HSE06 hybrid DFT gives a cerium-for-aluminum substitution in alpha-Al2O3 (R-3c, No. 167) (charge state +1) a nearest-neighbor Ce–O distance (3 O atoms) of 2.05 angstrom, a stretching force constant between cerium and each of its 3 nearest oxygen atoms of 15.4 eV/Å², a distance from Ce to each of its 4th through 6th closest O neighbors of 2.34 angstrom and a Ce–O stretching force constant for the 4th to 6th nearest O atoms of 3.3 eV/Å².